First-principles data

Crystal  Space group  System  Functional  Remark  Result  measured
KYSTe  R3m  -  r²SCAN  -  formation energy from the elements -1.91 eV/atom  -
Zr₂CoAs₄  No. 115  -  r²SCAN  -  density of states within about 0.2 eV of the Fermi energy 0.541 states/eV per atom  -
TiAs₂O₆F₂  No. 147  -  SCAN+rVV10  -  formation energy from the elements -2.12 eV/atom  -
SrLaZn₂Sb₂  No. 164  -  PET-MAD-S 1.6 (machine-learned potential)  -  bulk modulus B_0 47 GPa  -
VFe₃O₆  No. 146  -  r²SCAN  not the ground state; doubtful  density of states within about 0.4 eV of the Fermi energy 0.347 states/eV per atom; spin polarisation near the Fermi level -99.84 %; maximum site-projected spin moment 3.951 μB  -
Rb₂CdF₄  No. 139  +1.6% biaxial strain in the (001) plane, other dimensions held  r2SCAN+D3(BJ)-ATM  without LO-TO splitting  maximum zone-center phonon frequency (no LO-TO splitting) 395 1/cm  -
TaTiWMo  P4mm  -  r²SCAN  -  basal-plane ρλ 4.992 10⁻¹⁶ Ω m²; ρλ along the c-axis 5.243 10⁻¹⁶ Ω m²  -
PtPdSi  No. 216  -  SCAN  -  density of states within about 0.2 eV of the Fermi energy 0.425 states/eV per atom; mean carrier speed at the Fermi energy 6.703 10⁵ m/s  -
Zr₃S₂Se₄  No. 164  +1% biaxial strain in the (0001) plane  r2SCAN+D3(BJ)  -  a 3.786 Å; c 18.10 Å; density 4.830 g cm⁻³; nearest-neighbor distance averaged over all atoms 2.655 Å; shortest center-to-vertex distance in the S coordination polyhedron 2.588 Å; first-shell S bond distance (max.) 2.588 Å  -
AgBiOSe  No. 129  -  r²SCAN  without LO-TO splitting  maximum zone-center phonon frequency (no LO-TO splitting) 411 1/cm  -
Ba₂CaS₃  No. 71  -  SOGGA11  -  average volume per atom 30.2 Å³ per atom  -
MgZnGeO₄  No. 74  -  rigid-ion Morse (force field)  -  bulk modulus B_0 177 GPa  -
Zr₄Ti₂O₃  No. 12  -  EV93  -  computed band-gap energy 0.00 eV  -
PbAgBi  No. 186  -  r²SCAN  -  formation energy from the elements 0.06 eV/atom  -
Cu2ZnGeTe4  I-42m  -0.75% uniaxial strain along [100]  r²SCAN  -  softest optical mode frequency at q = 0 (negative if unstable) 55.10 1/cm  -
RuPdZn2  Fm-3m  -  SCAN  -  density of states within about 0.2 eV of the Fermi energy 0.634 states/eV per atom; mean carrier speed at the Fermi energy 5.314 10⁵ m/s  -
Ca2Sc2O5  P4/mmm  -  rigid-ion Morse (force field)  doubtful: the cell is unstable against strain in DFT  elastic tensor component C44 23.98 GPa; VRH Poisson's ratio 0.329; polycrystalline P-wave velocity 7.838 km/s; transverse wave speed c_T in a polycrystalline solid 3.955 km/s; Debye temperature from elastic constants 549.5 K  -
Al4P2AsSb  P3m1  -  M11-L  -  hole effective mass m_h* harmonically averaged over directions 0.364 m_e  -
HfSn2C3  P3m1  -  GLLB-SC  -  electron effective mass 0.61 m_e  -
TiIrRhIn  No. 119  -  HSE  -  density of states within about 0.2 eV of the Fermi energy 0.230 states/eV per atom; mean carrier speed at the Fermi energy 7.916 10⁵ m/s; G_VRH 101.8 GPa; Hill Young's modulus E_H 264.5 GPa; elastic tensor component C11 314.7 GPa; elastic tensor component C12 161.0 GPa  -
CaMg₂Sb₂  No. 164  -  GW (G₀W₀@PBE)  -  computed smallest direct gap 2.013 eV  -
SrNiSi₂  No. 166  -  GGA-PBEsol  -  elastic tensor component C13 40.63 GPa; elastic tensor component C33 118.2 GPa; elastic tensor component C44 52.39 GPa; orientationally averaged unscreened plasma frequency 4.576 eV; ω_p (basal plane) 5.041 eV; c-axis unscreened plasma energy 3.465 eV  -
HfZrAuZn  No. 99  -  r²SCAN  -  density of states within about 0.2 eV of the Fermi energy 0.827 states/eV per atom; mean carrier speed at the Fermi energy 2.724 10⁵ m/s; orientationally averaged unscreened plasma frequency 3.382 eV; ω_p (basal plane) 3.670 eV; c-axis unscreened plasma energy 2.717 eV; ρ_0λ averaged over transport directions 13.97 10⁻¹⁶ Ω m²  -
zinc-blende LuN  -  -  HSE  -  computed band-gap energy 3.18 eV  LuN (rock-salt, Fm-3m): band gap 1.6 eV
CsK₃RbF₅  No. 8  -  PET-MAD-S 1.6+D3(BJ) (machine-learned potential)  -  bulk modulus B_0 33 GPa  -
LaLuS₂  No. 160  -  r²SCAN  -  density 6.900 g cm⁻³; nearest-neighbor distance averaged over all atoms 2.744 Å; a 3.885 Å; c 20.87 Å; average Lu-site bond length (6 nearest neighbors) 2.704 Å  -
Ge₂Al₃GaO₈  No. 1  -  MACE-MPA-0 (machine-learned potential)  -  transverse wave speed c_T in a polycrystalline solid 2.991 km/s; Debye temperature from elastic constants 404.1 K  -
PbPtS₂Se₂  No. 44  -  GGA-PBEsol  -  Debye temperature from elastic constants 182.1 K  -
CuAl₂AsSe₂  No. 119  -  GGA-PBEsol  -  computed smallest direct gap 0.680 eV  -
Sn₄O  No. 221  -  HSE  -  bulk modulus B_0 64 GPa  -
B₅N₃PAs  No. 44  -  GGA-PBEsol  -  average volume per atom 8.2 Å³ per atom  -
Cu₂CdSiS₂Te₂  No. 42  at 2 GPa  MACE-MPA-0 (machine-learned potential)  -  average volume per atom 23.3 Å³ per atom  -